Computed values

According to PBE, a two-dimensional (2D) nanosheet of SnGeCr4Si2Se12 has an average nearest-neighbor distance of 2.423 Å, a thickness excluding van der Waals radii of 3.342 Å, a cell length a of 6.367 Å, a lattice parameter b of 11.05 Å, an average distance between Ge and its 4 nearest neighbours of 2.394 Å and an average distance between Sn and its 4 nearest neighbours of 2.568 Å. According to PBE, the B27 TiSi(100) surface (9.8 Å thick film) has a surface energy per unit area of 2.32 J/m2. According to LDA, rhombohedral perovskite CsGeCl3 (remark: doubtful) has a mean atomic volume of 27.5 Å3/atom. At the PBE level, the CoNiSi2(110) surface (#25) (6.5 Å thick film) shows an electronic DOS in a window of about ±0.2 eV centered on the Fermi energy of 0.622 states/eV per atom and a maximum local spin moment of 0.000 μ_B.